Task: estimate the r2SCAN meta-GGA result for LaPdCuGa₂ (space group P4/nmm, No. 129) (face: (0 0 1)).
Answer: surface energy of the most stable (001) termination 0.79 J m⁻² and Φ_(001) (most stable termination) 2.13 eV

Task: estimate the r2SCAN+rVV10 result for Sc₂TeS₂ (space group Immm, No. 71).
Answer: minimum CB to CB+1 separation ΔE_min around the CBM 0.42 eV, electron effective mass in the lightest direction 0.45 m_e, electron effective mass in the heaviest direction 1.02 m_e, abs(E_c↑ − E_c↓) 0.00 eV, energy separation to the next conduction band at the CBM 0.85 eV and minimum splitting between the top two valence bands near the VBM 0.42 eV

Task: estimate the r2SCAN meta-GGA result for the ditantalum boride (101) surface (space group I4/mcm, No. 140).
Answer: WF 3.6 eV

Task: estimate the r2SCAN meta-GGA result for the (0001) surface of Pr3BiO6 (space group R-3) (remark: 4f levels left out).
Answer: ionization potential (IP) 3.9 eV

Task: estimate the r2SCAN meta-GGA result for ErCu₂Ge₂ (space group I4/mmm, No. 139).
Answer: bulk modulus B_0 114 GPa

Q: What does r2SCAN+rVV10 give for Y₄ZnTe₃ (space group Cmmm, No. 65)?
A: The average volume per atom is 28 Å³/atom.

Q: What does r2SCAN+rVV10 give for the rhombohedral K₂Sn₂O₃ (0001) surface?
A: The ionization potential (IP) is 2.9 eV.

Q: What does r2SCAN meta-GGA give for Ba₉In₄ (space group I4/m, No. 87)?
A: The density is 4.71 g/cc, the energy relative to competing phases is 14 meV/atom, the E_coh is 2.55 eV per atom and the N(E_F) is 1.28 per eV per atom.